Simulation summary

Formula & Space group & Method & Permittivity at 633 nm (ε1) & Permittivity at 633 nm (ε2) \\
\hline
hexagonal CGeTaTi & P6$_3$mc, No. 186 & r2SCAN meta-GGA & 1.4 & 16 \\
Ca2CuAu3 & Fmmm & r2SCAN meta-GGA & -7.5 & 9.8 \\
Ti6PdGaN2 & Fm-3m & r2SCAN meta-GGA & 4.4 & 28 \\
cubic NiRuV$_6$ & Pm$\bar{3}$, No. 200 & r2SCAN meta-GGA & -11 & 35 \\